RPBE-D3//r²SCAN+rVV10 gives hexafluorobutadiene adsorbed on fluorinated α-Al2O3(0001), with 15.3 bridging F per nm² (coverage 0.73 per nm², intact) (remark: not checked against measurements) a ΔE_ads (negative means binding) of -0.24 eV. rev-vdW-DF2 predicts that N2 adsorbed on Si-terminated CoSi2(111) precovered with 16.1 Si per nm² (1.12 nm² cell) (remark: this method missed its lab check on clean surfaces) has a binding energy to the surface (negative if bound) of -0.08 eV and a shift in adsorption energy vs. the clean surface (positive if weaker) of 0.01 eV. HSE06-D3//r²SCAN+rVV10 predicts that atomic N adsorbed on hydroxylated β-Ga2O3(010), with 5.8 terminal OH and 5.8 bridging OH per nm² (0.73 adsorbates per nm²) (remark: not checked against measurements; at best metastable, as a reacted form is lower in r2SCAN+rVV10; a bond of the surface opens) has a ΔE_ads (negative means binding) of -1.21 eV and an E_ads (vs. ½ N2) of 3.70 eV. HSE06-D3//r²SCAN+rVV10 predicts that GaMe3 adsorbed on fluorinated monoclinic HfO2(-111), with 18.3 F per nm² (molecular adsorbate, areal density 0.76 nm⁻²) (remark: not checked against measurements; the surface is metastable, as it has a lower form) has a ΔE_ads (negative means binding) of -0.67 eV. optB88-vdW//rev-vdW-DF2 predicts that CH3NCH2 adsorbed on the Rh(111) surface (remark: the same calculation in rev-vdW-DF2 missed its lab check) has a binding energy to the surface (negative if bound) of -1.73 eV and an energy of formation from CH4(g), NH3(g) and H2(g) of 1.32 eV. RPBE-D3//r²SCAN+rVV10 gives HCOOH on an a-InGaZnO4 surface with an OH density of 6.9 nm⁻² (molecular adsorbate, areal density 0.86 nm⁻²) (remark: not checked against measurements; one small patch, and a learned potential made the glass; the surface is metastable, as it has a lower form) a ΔE_ads (negative means binding) of -0.78 eV. r²SCAN+rVV10//rev-vdW-DF2 gives Ru(CH2CHCHCH2)(PhEt) adsorbed on Ru(0001) precovered with 3.8 NH per nm² (1.59 nm² cell, PhEt: ethylbenzene) (remark: the same calculation in rev-vdW-DF2 missed its lab check on clean surfaces) a binding energy to the surface (negative if bound) of -2.51 eV and a shift in adsorption energy vs. the clean surface (positive if weaker) of 1.41 eV. HSE06-D3//r²SCAN+rVV10 gives CF adsorbed on silicon (100)-(2×1) terminated with one Cl per dimer atom (molecular adsorbate, areal density 0.85 nm⁻²) (remark: not checked against measurements; the gap nearly closes, so it's sensitive to the cell and method; at best metastable, as a reacted form is lower in r2SCAN+rVV10) a ΔE_ads (negative means binding) of -0.58 eV. ωB97M-V//r²SCAN+rVV10 gives RuCp2 adsorbed on Ge(100)-(2×1), with one OH and one H on each dimer, and every OH on the same side of the row (molecular adsorbate, areal density 0.78 nm⁻²) (remark: not checked against measurements) a ΔE_ads (negative means binding) of -0.71 eV. rev-vdW-DF2//r²SCAN+rVV10 predicts that a substrate-free MoS2 monolayer with sulfur vacancies on 1/16 of its top-face S sites and adsorbed SiH2Cl2 (molecular adsorbate, areal density 0.72 nm⁻²) (remark: not checked against measurements) has a ΔE_ads (negative means binding) of -0.36 eV. r²SCAN+rVV10//rev-vdW-DF2 predicts that CO adsorbed on Co/Si-terminated CoSi(100) precovered with 3.8 CO per nm² (1.56 nm² of surface per periodic cell) (remark: the same calculation in rev-vdW-DF2 missed its lab check on clean surfaces; the slab's lower magnetic state isn't used) has a binding energy to the surface (negative if bound) of -2.26 eV. r²SCAN+rVV10 gives SiHCl3 adsorbed on W(110)-(2×1)-O with 0.5 ML O in threefold hollows (molecular adsorbate, areal density 0.88 nm⁻²) (remark: not checked against measurements; at best metastable, as a reacted form is lower in r2SCAN+rVV10) a ΔE_ads (negative means binding) of -0.51 eV. r²SCAN+rVV10//rev-vdW-DF2 predicts that Ir(EtCp)(chd) adsorbed on Ir(211) (chd: 1,3-cyclohexadiene) (remark: the same calculation in rev-vdW-DF2 missed its lab check) has a binding energy to the surface (negative if bound) of -5.69 eV and a formation energy, ΔE_form, using solid Ir, CH4 gas and H2 gas as references of 10.21 eV. rev-vdW-DF2 predicts that SiI3OCH(CH3)2 adspecies on the Si termination of C54 TiSi2(111) (remark: this method missed its lab check) has a binding energy to the surface (negative if bound) of -0.84 eV and a formation energy with respect to gaseous CH4, H2O, SiH4, HI and H2 of -1.67 eV. rev-vdW-DF2//r²SCAN+rVV10 gives HfCp2Me2 adsorbed on α-cristobalite SiO2(101) with 2.4 OSiMe3 and 2.4 OH per nm² (coverage 0.61 per nm², intact) (remark: not checked against measurements; one of several forms of this termination) a ΔE_ads (negative means binding) of -0.49 eV. r²SCAN+rVV10//rev-vdW-DF2 gives AlI3 adsorbed on the Mo(111) surface (remark: the same calculation in rev-vdW-DF2 missed its lab check) a binding energy to the surface (negative if bound) of -5.09 eV and a formation energy, ΔE_form, using solid Al, HI gas and H2 gas as references of -7.93 eV. ωB97M-V//r²SCAN+rVV10 predicts that hexafluoroacetylacetone (enol) adsorbed on bare α-MoO3(010) (coverage 0.77 per nm², intact) (remark: not checked against measurements) has a ΔE_ads (negative means binding) of -0.46 eV. RPBE-D3//r²SCAN+rVV10 predicts that adsorbed CH4 on a fluorinated wz-ZnO (10-10) surface carrying 11.9 F atoms per nm² (molecular adsorbate, areal density 0.75 nm⁻²) (remark: not checked against measurements; the surface is metastable, as it has a lower form) has a ΔE_ads (negative means binding) of -0.19 eV. RPBE-D3//r²SCAN+rVV10 gives NH2 adsorbed at the hydroxylated (001) surface of anatase TiO2, with a terminal OH density of 4.7 nm⁻² (molecular adsorbate, areal density 0.78 nm⁻²) (remark: not checked against measurements; the real surface's reconstruction is left out) a ΔE_ads (negative means binding) of -0.51 eV. rev-vdW-DF2//r²SCAN+rVV10 predicts that HfCp2Cl2 adsorbed on amorphous Si3N4 with 4.3 NH2 and 4.3 NH per nm² (coverage 0.86 per nm², intact) (remark: not checked against measurements; one small patch, and a learned potential made the glass; the surface is metastable, as it has a lower form) has a ΔE_ads (negative means binding) of -0.85 eV. rev-vdW-DF2 predicts that SiCl2 on the bare NiAl(110) surface (molecular adsorbate, areal density 1.08 nm⁻²) (remark: the same calculation in r2SCAN+rVV10 missed its lab check) has a ΔE_ads (negative means binding) of -2.27 eV. rev-vdW-DF2 predicts that I2 on Si-terminated tetragonal MoSi2(112) (remark: this method missed its lab check) has a binding energy to the surface (negative if bound) of -1.27 eV and a ΔE_form (ref. HI(g) and H2(g)) of -1.25 eV. rev-vdW-DF2 predicts that SiCl4 adsorbed on the Si/Ti-terminated Ti5Si3(0001) surface (remark: this method missed its lab check; the program warned about an electronic state; some starts fell apart, so it may be short-lived) has a binding energy to the surface (negative if bound) of -2.35 eV and an energy of formation from HCl(g), SiH4(g) and H2(g) of -5.50 eV. RPBE//rev-vdW-DF2 predicts that CF2CCHC(CF2)OH adsorbed on Al-terminated θ-CuAl2(001) (remark: the same calculation in rev-vdW-DF2 missed its lab check; some starts fell apart, so it may be short-lived) has a binding energy to the surface (negative if bound) of -1.92 eV and a formation energy (gas-phase reference states: H2O, CH4, HF, H2) of 10.39 eV. rev-vdW-DF2//r²SCAN+rVV10 gives atomic Cl adsorbed on fluorinated rutile SnO2(110), with 4.7 terminal F and 4.7 bridging F per nm² (0.78 adsorbates per nm²) (remark: not checked against measurements; depends on the slab's thickness) a ΔE_ads (negative means binding) of -0.23 eV and an E_ads (vs. ½ Cl2) of 1.18 eV. r²SCAN+rVV10 gives AlMe2Cl adsorbed on fluorinated MgO(111), with 13.1 bridging F per nm² (coverage 1.09 per nm², intact) (remark: not checked against measurements; counts from the monomer, though the vapour can be largely dimers) a ΔE_ads (negative means binding) of -0.48 eV. rev-vdW-DF2 gives Nb(NMe2)5 adsorbed on bare Cu(111) (molecular adsorbate, areal density 0.67 nm⁻²) (remark: the same calculation in r2SCAN+rVV10 missed its lab check) a ΔE_ads (negative means binding) of -0.95 eV.